Simulation summary

compound & symmetry & system & theory & net spin magnetization summed over all Al sites [electrons] & net spin magnetization summed over all Cr sites [electrons] & net spin magnetization summed over all O sites [electrons] \\
\hline
alpha-Al2O3 & R-3c & Cr on Al's site, charge 0, spin 3/2, about C3 symmetry & PBEsol on HSE06 geometries & 0.04 & 2.74 & 0.22 \\